crystal	symmetry	functional	result
F5MoSn	C2/c, No. 15	r2SCAN+U	effective mass of holes normal to the (100) plane 2.5 mₑ; b-axis hole mass m_h,b 5.5 mₑ; hole mass parallel to the c-axis 6.6 mₑ
F6Hg3MoTe2	C2/m, No. 12	r2SCAN+U+rVV10	effective mass of holes at 6° to the bc-plane normal 3.2 mₑ; b-axis hole mass m_h,b 4.4 mₑ; hole eff. mass (6° from c) 7.7 mₑ
Cs3F9Pb2Sr	P-3m1, No. 164	r²SCAN	m* of holes parallel to the (001) plane 0.88 mₑ; hole mass parallel to the c-axis 1.3 mₑ
GdLaO2Te	I4mm, No. 107	r²SCAN	m* of holes parallel to the (001) plane 0.43 mₑ; hole mass parallel to the c-axis 3.3 mₑ